First-principles data

gaseous In(OAc)3, name: tris(acetato)indium by binary-encounter-Bethe (BEB) theory on G0W0 levels//ωB97X-D3(BJ) (remark: not checked against measurements) => total EI cross section (12 eV) 0.301 Å², total EI cross section (15 eV) 2.08 Å², total EI cross section (20 eV) 7.14 Å², total EI cross section (30 eV) 15.5 Å², total EI cross section (50 eV) 23.8 Å², total EI cross section (70 eV) 26.5 Å²
1T-HfS<sub>2</sub>, Gd incorporated on the Hf sublattice, atoms exchanged with reservoirs of the pure elements by rev-vdW-DF2 with HSE06 band edges (remark: the guest's 4f shell is frozen; not checked against measurements) => defect formation energy at mid-gap 0.09 eV, most stable charge state with the Fermi level at midgap -1 e
amorphous InGaZnO<sub>4</sub> with a surface OH density of 6.9 nm⁻², band of the O-H stretch of hydrogen-bonded OH bonded to Hf and In (one mode per cell) at the reacting site before the step O-H* + O-HfCl3* → (O)2HfCl2* + HCl (earlier: HfCl4 binds at O-H and loses Cl as HCl), supercell cross-section 1.2 nm² by rev-vdW-DF2 (remark: such values missed their lab check in r2SCAN+rVV10; one small patch, and a learned potential made the glass) => harmonic frequency 2900 cm⁻¹
(100) surface of Si<sub>0.5</sub>Ge<sub>0.5</sub> in the 2×1 reconstruction with one H at each end of every dimer, etch step (*Si)Ge(OH)3 + H2O(g) + H2O(g) → *SiH + Ge(OH)4(g) + H2O(g) (H2O breaking the last Ge-Si back bond, with a second H2O as the proton's relay; once the site has reacted with 2 H2O), Ge site, reactant r(Ge-O) = 1.78, 1.79, 1.80 Å and r(Ge-Si) = 2.39 Å, rupture of the 2.39 Å bond, A<sub>cell</sub> = 1.22 nm² by HSE06-D3(BJ)//r²SCAN+rVV10 (remark: r2SCAN+rVV10 missed its lab check on barriers; a lower path may exist; may include the relief of strain in an etched pit; one random arrangement of the alloy) => E<sub>a</sub>,rev (from adsorbed products) 1.59 eV
reaction SiF<sub>3</sub>(Ge(GeH<sub>3</sub>)<sub>3</sub>) + H<sub>2</sub>O<sub>2</sub> → SiF<sub>3</sub>(OGe(GeH<sub>3</sub>)<sub>3</sub>) + H<sub>2</sub>O in water, 1 molar in pure water, molecules treated as undissociated, explicit solvent omitted by r²SCAN-D4/SMD//B3LYP-D4 (remark: checked against only a few measurements) => ΔG of reaction (25 °C) -443.6 kJ/mol
α-quartz SiO<sub>2</sub>, B incorporated on the Si sublattice complexed with Zr incorporated on the Si sublattice, charge state 0, total spin 1/2, approximate point group C1 by PBEsol on HSE06 geometries => total boron spin population -0.01 electrons, total oxygen spin population 1.00 electrons, total silicon spin population 0.00 electrons, total zirconium spin population 0.01 electrons
amorphous In-Ga-Zn oxide (In:Ga:Zn = 2:1:3), metal atom (of those within 4 Å) whose 1s level changes most at interstitial H (charge +1) by HSE06 ΔSCF on r²SCAN geometries (remark: not checked against measurements; a learned potential made the glass; without the cell's charged background, about 0.2 eV higher per unit of positive charge; most sites include a lasting rearrangement of the glass) => Zn 2p XPS binding-energy shift from the element's average in the defect-free film (mean over 13 Zn-occupied sites) 0.18 eV, Zn 2p XPS binding-energy shift from the element's average in the defect-free film (lowest of 13 sites occupied by Zn) -0.04 eV, Zn 2p core-level binding energy shift relative to the Zn average in the defect-free film (maximum over 13 sites where the atom is Zn) 0.62 eV, mean Zn 2p binding energy of the 9 sites bound to 4 O minus that of all Zn atoms in the defect-free film 0.22 eV, mean Zn 2p binding energy of the 4 sites bound to 5 O minus that of all Zn atoms in the defect-free film 0.09 eV
amorphous mixed oxide of indium, gallium and zinc in the atomic proportions 1:1:2, O atom (bonded to 1 In and 3 Zn at 1.90 to 2.17 Å), defect-free quenched configuration #8 by HSE06 on r²SCAN geometries (remark: such values missed their lab check; a learned potential made the glass) => ¹⁷O C_Q -0.74 MHz
Al<sub>2</sub>O<sub>3</sub> (amorphous, bare surface), O atom (bonded to H and C, and to Al of the surface) of intact adsorbed acetylacetone (enol), adsorbate coverage of 0.90 per nm² by r²SCAN on r²SCAN+rVV10 geometries (remark: one small patch, and a learned potential made the glass; at best metastable, as a reacted form is lower) => Bader charge on O in the ground state -1.22 e, Bader charge of O with the core hole (hole charge included) -0.95 e, change in adsorbate Bader electron population from the ground state to the core-hole state (overestimates electron transfer) 0.15
gaseous NiH(iPr-amd), name: (N,N'-diisopropylacetamidinato)hydridonickel by G0W0@ωB97X-D3(BJ)//ωB97X-D3(BJ) (remark: not checked against measurements) => vertical ionization energy from occupied level 25 (counted from the HOMO, degenerate levels as one) 12.8 eV, vertical ionization energy from occupied level 26 (counted from the HOMO, degenerate levels as one) 13.5 eV, vertical ionization energy from occupied level 27 (counted from the HOMO, degenerate levels as one) 13.6 eV, vertical ionization energy from occupied level 28 (counted from the HOMO, degenerate levels as one) 13.7 eV, vertical ionization energy from occupied level 29 (counted from the HOMO, degenerate levels as one) 13.7 eV, vertical ionization energy from occupied level 30 (counted from the HOMO, degenerate levels as one) 13.7 eV
uncovered (110) face of tungsten, band of the rock of CH3 bonded to Si and W (mixed with the rock of CH3 bonded to Si; the higher in wavenumber of 2 such; one mode per cell) at the reacting site after the step SiMe3(NMe2) → SiMe3* + NMe2*, supercell cross-section 1.1 nm² by PBEsol (remark: such values missed their lab check in r2SCAN+rVV10; the product may have lower forms) => harmonic frequency 823 cm⁻¹
MoN (Pnma), dissolved La, rich limits set by the pure elements or spontaneous vacancies, ignoring other compounds by RPBE on r²SCAN geometries (remark: the same calculation in r2SCAN missed its lab check; the perfect host can distort, which makes this less sure; this route is in doubt) => Q (V_Mo mechanism, equilibrium, Mo-rich, from the most stable site) 2.34 eV, N-rich equilibrium activation enthalpy of diffusion via V_Mo, with its most stable site as the zero of energy 1.90 eV